Q: What does r2SCAN give for CoNiSi4 (R-3m) (+2% biaxial strain in the (0001) plane)?
A: The computed band gap is 0.00 eV.